## Ni2H3 in P-3m1
DFT (r2SCAN) results
pressure coefficient dν/dP of the highest optical mode at Γ: 6.52 cm⁻¹ per GPa
Grüneisen parameter γ of the highest Γ-point mode: 1.05
pressure coefficient of the highest-frequency Raman mode: 6.52 cm⁻¹ per GPa
γ_min for Γ-point modes with ω > 50 cm⁻¹: 1.05
B (hydrostatic compression): 187 GPa
highest Γ-point phonon frequency without LO–TO splitting: 1161 1/cm

## TaV3H4 in C2/m
DFT (r2SCAN) results
pressure coefficient dν/dP of the highest optical mode at Γ: 10.46 cm⁻¹ per GPa
Grüneisen parameter γ of the highest Γ-point mode: 1.27
pressure coefficient of the highest-frequency Raman mode: 10.46 cm⁻¹ per GPa
γ_min for Γ-point modes with ω > 50 cm⁻¹: 0.31
B (hydrostatic compression): 194 GPa